r2SCAN+rVV10 with HSE06 band edges run on zirconium(10-10)–monolayer molybdenum diselenide interface (remark: the sheet didn't stay whole; this method failed a lab check: a barrier's change between two contacts, against spectra) finished: n-type Schottky barrier height = 0.835 eV, p-type Schottky barrier height = 0.970 eV
r2SCAN+rVV10 with HSE06 band edges run on trigonal titanium ditelluride (0001)/cubic xenon(111) (remark: this method failed a lab check: a barrier's change between two metals on one substrate) finished: n-type Schottky barrier height = 3.88 eV, p-type Schottky barrier height = 3.09 eV
r2SCAN+rVV10 with HSE06 band edges run on Fm-3m Au(111) on P42/mnm SnO2(110), fit 4 (remark: this method failed a lab check: a barrier's change between two metals on one substrate) finished: n-type Schottky barrier height = -0.0578 eV, p-type Schottky barrier height = 2.91 eV [measured: Au on SnO2: Schottky barrier for electrons = 0.98 eV (298 K, photoresponse)]
r2SCAN+rVV10 with HSE06 band edges run on tetragonal titanium trialuminide (101)/orthorhombic germanium monosulfide (100) (remark: this method failed a lab check: a barrier's change between two metals on one substrate) finished: n-type Schottky barrier height = 0.859 eV, p-type Schottky barrier height = 0.829 eV